Within r²SCAN, tetragonal AlPt5Zr (P4/mmm) is found to have an interband ε2 at 3 eV of 24 and an interband ε2 at 5 eV of 9.1.
Within r²SCAN, Sr2Pd4CuSn3 (P-4m2) is found to have an interband ε2 at 3 eV of 6.5 and an interband ε2 at 5 eV of 5.1.
Within r²SCAN, tetragonal ZnCu2Ca3 (P4/mmm) is found to have an interband ε2 at 0.5 eV of 26, an interband ε2 at 0.75 eV of 10, an interband ε2 at 1 eV of 3.7, an interband ε2 at 1.25 eV of 2.9, an interband ε2 at 1.5 eV of 3.0 and an interband ε2 at 2 eV of 6.5.
tetragonal Al4PdRh3 (P4/mmm) was studied in r²SCAN, where its interband ε2 at 3 eV equals 8.4 and its interband ε2 at 5 eV equals 5.2.
Within r²SCAN, orthorhombic Pt2PdSc5 (Pbam) is found to have an interband ε2 at 0.5 eV of 64, an interband ε2 at 0.75 eV of 40, an interband ε2 at 1 eV of 34, an interband ε2 at 1.25 eV of 30, an interband ε2 at 1.5 eV of 24 and an interband ε2 at 2 eV of 14.
Within r²SCAN, cubic Rh7Ti4Ge6 (Im-3m) is found to have an interband ε2 at 3 eV of 27 and an interband ε2 at 5 eV of 8.4.
rhombohedral SnZn12Au6 (R-3m) was studied in r²SCAN, where its interband ε2 at 0.5 eV equals 133, its interband ε2 at 0.75 eV equals 97, its interband ε2 at 1 eV equals 68, its interband ε2 at 1.25 eV equals 51, its interband ε2 at 1.5 eV equals 37 and its interband ε2 at 2 eV equals 23.
Within r2SCAN+rVV10, cubic Bi2Sr6NS (Fm-3m) is found to have an interband ε2 at 3 eV of 12 and an interband ε2 at 5 eV of 3.0.
Within r²SCAN, tetragonal Cr2WV (P4/mmm) is found to have an interband ε2 at 0.5 eV of 25, an interband ε2 at 0.75 eV of 21, an interband ε2 at 1 eV of 19, an interband ε2 at 1.25 eV of 22, an interband ε2 at 1.5 eV of 22 and an interband ε2 at 2 eV of 34.
hexagonal In3Ir2Ti3 (P-62m) was studied in r²SCAN, where its interband ε2 at 0.5 eV equals 33, its interband ε2 at 0.75 eV equals 58, its interband ε2 at 1 eV equals 54, its interband ε2 at 1.25 eV equals 42, its interband ε2 at 1.5 eV equals 43 and its interband ε2 at 2 eV equals 24.
SrPd2Bi2 (P4/nmm) was studied in r2SCAN+rVV10, where its interband ε2 at 3 eV equals 8.7 and its interband ε2 at 5 eV equals 7.4.
Y3Mg3IrCuZn (P-6) was studied in r²SCAN, where its interband ε2 at 0.5 eV equals 83, its interband ε2 at 0.75 eV equals 50, its interband ε2 at 1 eV equals 36, its interband ε2 at 1.25 eV equals 22, its interband ε2 at 1.5 eV equals 23 and its interband ε2 at 2 eV equals 17.
trigonal SnTiHfC (P-3m1) was studied in r²SCAN, where its interband ε2 at 3 eV equals 15 and its interband ε2 at 5 eV equals 14.
Sr2AgZn5 (Cmcm) was studied in r²SCAN, where its interband ε2 at 3 eV equals 5.1 and its interband ε2 at 5 eV equals 3.8.
Within r2SCAN+rVV10, tetragonal In2CuAgSe4 (I-42m) is found to have an interband ε2 at 3 eV of 3.6 and an interband ε2 at 5 eV of 7.0.
Within r²SCAN, Ta4MoC4 (I4/m) is found to have an interband ε2 at 3 eV of 15 and an interband ε2 at 5 eV of 11.
hexagonal Zn4ScY (P6/mmm) was studied in r²SCAN, where its interband ε2 at 0.5 eV equals 49, its interband ε2 at 0.75 eV equals 58, its interband ε2 at 1 eV equals 30, its interband ε2 at 1.25 eV equals 22, its interband ε2 at 1.5 eV equals 18 and its interband ε2 at 2 eV equals 11.
hexagonal Al2Pt4ScY (P-6m2) was studied in r²SCAN, where its interband ε2 at 0.5 eV equals 75, its interband ε2 at 0.75 eV equals 46, its interband ε2 at 1 eV equals 29, its interband ε2 at 1.25 eV equals 20, its interband ε2 at 1.5 eV equals 13 and its interband ε2 at 2 eV equals 13.
Within r²SCAN, hexagonal InTiHfC (P6_3mc) is found to have an interband ε2 at 3 eV of 12 and an interband ε2 at 5 eV of 12.
Within r²SCAN, cubic TaFe2Ge (Fm-3m) is found to have an interband ε2 at 0.5 eV of 23, an interband ε2 at 0.75 eV of 20, an interband ε2 at 1 eV of 20, an interband ε2 at 1.25 eV of 18, an interband ε2 at 1.5 eV of 19 and an interband ε2 at 2 eV of 21.
tetragonal VTaSi (P4/nmm) was studied in r²SCAN, where its interband ε2 at 3 eV equals 19 and its interband ε2 at 5 eV equals 8.4.
tetragonal Ga2RuSc3 (P4/mmm) was studied in r²SCAN, where its interband ε2 at 0.5 eV equals 19, its interband ε2 at 0.75 eV equals 12, its interband ε2 at 1 eV equals 14, its interband ε2 at 1.25 eV equals 20, its interband ε2 at 1.5 eV equals 31 and its interband ε2 at 2 eV equals 28.
tetragonal IrCa2N2 (I4/mmm) was studied in r²SCAN, where its interband ε2 at 3 eV equals 8.3 and its interband ε2 at 5 eV equals 3.2.
tetragonal Bi3Rh4MgLa2 (P-4m2) was studied in r²SCAN, where its interband ε2 at 0.5 eV equals 60, its interband ε2 at 0.75 eV equals 37, its interband ε2 at 1 eV equals 32, its interband ε2 at 1.25 eV equals 20, its interband ε2 at 1.5 eV equals 14 and its interband ε2 at 2 eV equals 18.
NbMn4Rh (F-43m) was studied in r²SCAN, where its interband ε2 at 3 eV equals 21 and its interband ε2 at 5 eV equals 9.9.
tetragonal Mo5V4Hf (P4/mmm) was studied in r²SCAN, where its interband ε2 at 0.5 eV equals 119, its interband ε2 at 0.75 eV equals 48, its interband ε2 at 1 eV equals 30, its interband ε2 at 1.25 eV equals 31, its interband ε2 at 1.5 eV equals 32 and its interband ε2 at 2 eV equals 26.
Within r²SCAN, La2Cu2Ga (Immm) is found to have an interband ε2 at 3 eV of 7.2 and an interband ε2 at 5 eV of 7.0.
Within r²SCAN, tetragonal SnTiSe (P4/nmm) is found to have an interband ε2 at 3 eV of 25 and an interband ε2 at 5 eV of 9.6.
monoclinic Pt2ScCa2 (C2/c) was studied in r²SCAN, where its interband ε2 at 0.5 eV equals 56, its interband ε2 at 0.75 eV equals 39, its interband ε2 at 1 eV equals 34, its interband ε2 at 1.25 eV equals 26, its interband ε2 at 1.5 eV equals 20 and its interband ε2 at 2 eV equals 12.
Within r²SCAN, Zr3Cu2In3 (P-62m) is found to have an interband ε2 at 3 eV of 12 and an interband ε2 at 5 eV of 11.
Within r²SCAN, tetragonal In3ZnPd4 (P4/mmm) is found to have an interband ε2 at 0.5 eV of 79, an interband ε2 at 0.75 eV of 21, an interband ε2 at 1 eV of 8.3, an interband ε2 at 1.25 eV of 4.3, an interband ε2 at 1.5 eV of 2.6 and an interband ε2 at 2 eV of 3.6.
PdCu4Zn (C2/m) was studied in r²SCAN, where its interband ε2 at 3 eV equals 7.9 and its interband ε2 at 5 eV equals 6.8.